* AgCu₂AsS₄ (Pmn2₁): r²SCAN frequency of the lowest Γ-point optical mode (negative values denote imaginary frequencies) 39.86 cm-1
* Ba₂RuInO₆ (Fm-3m), +1% biaxial strain in the (111) plane: r²SCAN (remark: not the ground state) frequency of the lowest Γ-point optical mode (negative values denote imaginary frequencies) 59.22 cm-1
* Rb₂AuCuSe₂ (C2/m), +2% uniaxial strain along [001]: r²SCAN frequency of the lowest Γ-point optical mode (negative values denote imaginary frequencies) 24.29 cm-1, relative permittivity εr (electronic contribution, averaged over directions) 4.340, polarization-averaged long-wavelength refractive index 2.083
* MnTeF (P3m1), on the lattice of MnSeF: rVV10 frequency of the lowest Γ-point optical mode (negative values denote imaginary frequencies) 117.9 cm-1
* NbMo2 (Cmcm): HISS frequency of the lowest Γ-point optical mode (negative values denote imaginary frequencies) 146.4 cm-1
* AgInGeSe₄ (I-4), +1.5% uniaxial strain along [001], other dimensions held: MACE-MPA-0 (machine-learned potential) frequency of the lowest Γ-point optical mode (negative values denote imaginary frequencies) 45.40 cm-1
* Co2AlGe2 (P-3m1), +2% biaxial strain in the (0001) plane: r²SCAN frequency of the lowest Γ-point optical mode (negative values denote imaginary frequencies) 133.0 cm-1
* 3R-NbSe₂, +0.5% biaxial strain in the (0001) plane: rVV10 frequency of the lowest Γ-point optical mode (negative values denote imaginary frequencies) 122.1 cm-1
* Ir₇Rh (Fm-3m): PET-OMat-S (machine-learned potential) frequency of the lowest Γ-point optical mode (negative values denote imaginary frequencies) 102.8 cm-1
* TiPtSTe3 (Pm): HSE06+D3(BJ) frequency of the lowest Γ-point optical mode (negative values denote imaginary frequencies) 84.66 cm-1
* Mg₂BN₂Br (C2/c), at 2 GPa: GGA-PBEsol frequency of the lowest Γ-point optical mode (negative values denote imaginary frequencies) 59.70 cm-1, relative permittivity εr (electronic contribution, averaged over directions) 3.860, polarization-averaged long-wavelength refractive index 1.965
* K2AgOBr (P4/mmm): r²SCAN frequency of the lowest Γ-point optical mode (negative values denote imaginary frequencies) 45.87 cm-1
* ScAuSe₂ (P-3m1): MACE-MPA-0+D3(BJ) (machine-learned potential) frequency of the lowest Γ-point optical mode (negative values denote imaginary frequencies) -51.98 cm-1
* Cs₂HgSiSe₄ (I-42m): BLYP frequency of the lowest Γ-point optical mode (negative values denote imaginary frequencies) 23.45 cm-1
* Tl4Bi (P-3m1): r²SCAN frequency of the lowest Γ-point optical mode (negative values denote imaginary frequencies) 18.93 cm-1
* Au₅Pb (R32): HSE frequency of the lowest Γ-point optical mode (negative values denote imaginary frequencies) 32.96 cm-1
* SrTiPt2In (I-4m2), on the lattice of SrTiPt2Al: PET-MAD-S 1.6 (machine-learned potential) frequency of the lowest Γ-point optical mode (negative values denote imaginary frequencies) 86.16 cm-1
* CdBe₃S₃Se (Pmm2), -1.5% uniaxial strain along [100]: DFT-LDA frequency of the lowest Γ-point optical mode (negative values denote imaginary frequencies) 68.66 cm-1
* Ba₃Sc₂Cu₂O₅S₂ (I4/mmm): HISS frequency of the lowest Γ-point optical mode (negative values denote imaginary frequencies) 61.89 cm-1
* MgZrIrRh (F-43m): r²SCAN frequency of the lowest Γ-point optical mode (negative values denote imaginary frequencies) 156.4 cm-1, electron-phonon coupling constant λ 0.052, electronic mean free path at room temperature 47.49 nm
* CaPdF6 (Fm-3m), +3% biaxial strain in the (111) plane: r2SCAN+D3(BJ) frequency of the lowest Γ-point optical mode (negative values denote imaginary frequencies) -49.89 cm-1, relative permittivity εr (electronic contribution, averaged over directions) 2.252, polarization-averaged long-wavelength refractive index 1.501, ne − no -0.014
* La₃Ga₂ (I4/mmm), -1.5% biaxial strain in the (001) plane: GGA-PBEsol frequency of the lowest Γ-point optical mode (negative values denote imaginary frequencies) 48.09 cm-1
* Zr₂PdAl₃ (R-3m): PET-OMat-S (machine-learned potential) frequency of the lowest Γ-point optical mode (negative values denote imaginary frequencies) 115.5 cm-1
* La₃YO (Pm-3m), at 1.5 GPa: MACE-MPA-0 (machine-learned potential) frequency of the lowest Γ-point optical mode (negative values denote imaginary frequencies) 59.95 cm-1
* beta-WB, +2.4% uniaxial strain along [010]: HSE frequency of the lowest Γ-point optical mode (negative values denote imaginary frequencies) 141.9 cm-1
* Cu2In2B (Immm): PET-MAD-S 1.6 (machine-learned potential) frequency of the lowest Γ-point optical mode (negative values denote imaginary frequencies) 89.48 cm-1
* ScNb2Si (P4/mmm): BEEF-vdW frequency of the lowest Γ-point optical mode (negative values denote imaginary frequencies) 131.3 cm-1
* VRh₃ (Pm-3m), +2.4% uniaxial strain along [001], other dimensions held: GGA-PBEsol frequency of the lowest Γ-point optical mode (negative values denote imaginary frequencies) 99.21 cm-1
* YAu2In (Fm-3m), on the lattice of ZrAu2In: SevenNet-l3i5 (machine-learned potential) frequency of the lowest Γ-point optical mode (negative values denote imaginary frequencies) 64.36 cm-1
* Na₂Rh (Fm-3m), at 2 GPa: CHGNet 0.3.0 (machine-learned potential) frequency of the lowest Γ-point optical mode (negative values denote imaginary frequencies) 124.2 cm-1
* Pt2Au3 (R-3m), +2% biaxial strain in the (0001) plane: r²SCAN frequency of the lowest Γ-point optical mode (negative values denote imaginary frequencies) 35.91 cm-1
* RbScO₂ (I-42d): GGA-PBEsol frequency of the lowest Γ-point optical mode (negative values denote imaginary frequencies) 71.39 cm-1, relative permittivity εr (electronic contribution, averaged over directions) 3.288, polarization-averaged long-wavelength refractive index 1.813, ne − no -0.028